Simulation summary

Q: What does SevenNet-0 (machine-learned potential) give for Na2SiN2 in C2/m, No. 12 (remark: doubtful)?
A: The volume is 15.3 A^3/atom.

Task: estimate the r2SCAN meta-GGA result for Zn5S4Se in I-4m2, No. 119.
Answer: volume 20.2 A^3/atom